DFT results

We ran LAK on r²SCAN geometries on an O atom (neighbours Zn at 1.92 Å (which has 4 O), In at 2.05 Å (5 O), In at 2.13 Å (6 O); 3.24 Å from the defect) at an O vacancy holding one H (charge 0; as H on metal; the missing O was bonded to 1 In, 1 Ga and 2 Zn; nearest metals Ga at 2.0 Å, In at 2.1 Å, Zn at 2.1 Å, Ga at 2.9 Å and Zn at 3.3 Å) in a-InGaZnO4 cooled at a rate of 3 × 10¹² K/s (remark: a learned potential made the glass; this form is never the stable one in HSE06) and found that its s-like net spin within the atom's PAW radius is 0.004 electrons and its n_p↑ − n_p↓ within the atomic PAW sphere is 0.080 electrons.